First-principles data

When cobalt-vacancy-assisted migration of cobalt-site gold in hcp Co (path: the lowest for long-range travel) is calculated with PBEsol, the migration energy ΔEm is 1.14 eV.

When vacancy-mediated titanium diffusion in W [Pm-3n, No. 223] (on W's site, paired with a vacancy of W) is calculated with PBEsol on r2SCAN geometries (remark: not checked against measurements), the energy barrier for migration parallel to [100] is 2.81 eV, the Em (3D), upper bound is 3.10 eV, the E_saddle,max (solute hops) − E_min (solute–vacancy pair) is 0.73 eV and the solute–vacancy binding energy (positive = attractive) is -0.06 eV.

We ran optB86b-vdW on r2SCAN geometries on interstitial tantalum diffusion in RuSi [Pm-3m, No. 221] (remark: not checked against measurements; a lower path may be missing) and found that its barrier to long-range 3D migration is 2.52 eV, its formation energy of the highest transition state for Ta migration, referenced to bulk Ta is 8.98 eV and its direct interstitial hopping barrier (no intermediate substitutional configuration) is 1.12 eV.

When diffusion of the pair of substitutional W and a vacancy on Si sites along the (113) twin boundary in C54 TiSi2 (with a the shortest axis and c the longest) is calculated with RPBE (remark: not checked against measurements; a lower path may exist), the barrier height for diffusive migration along [1-10] is 0.96 eV, the excess migration barrier over bulk for the easiest direction is 0.06 eV and the migration barrier in the easiest direction minus the bulk's, plus the segregation energy is -2.73 eV.

When vacancy-mediated tantalum diffusion in IrAl [Pm-3m, No. 221] (on Ir's site, paired with a vacancy of Ir) is calculated with RPBE on r2SCAN geometries (remark: not checked against measurements; an upper bound; activation energies built on it missed their lab check), the barrier to long-range 3D migration is 4.34 eV and the E_saddle,max (solute hops) − E_min (solute–vacancy pair) is 2.72 eV.

When vacancy-mediated rhenium diffusion in Ru2Al3 [I4/mmm, No. 139] (on Ru's site, paired with a vacancy of Ru) is calculated with RPBE on r2SCAN geometries (remark: not checked against measurements; activation energies built on it missed their lab check), the activation energy for migration within the (001) plane is 2.85 eV, the Em (3D), upper bound is 6.10 eV and the E_saddle,max (solute hops) − E_min (solute–vacancy pair) is 2.92 eV.

When interstitial nickel diffusion in sinoite (Si2N2O) (path: the lowest for long-range travel along one line, charge 0) is calculated with r2SCAN (remark: not checked against measurements), the migration energy ΔEm is 0.67 eV.

We ran r2SCAN on oxygen-vacancy-assisted migration of oxygen-site fluorine in rhombohedral perovskite LaAlO3 (path: the lowest for long-range travel, charge +1) (remark: the pair may not be bound; an unconfirmed saddle; not checked against measurements) and found that its migration energy ΔEm is 2.91 eV.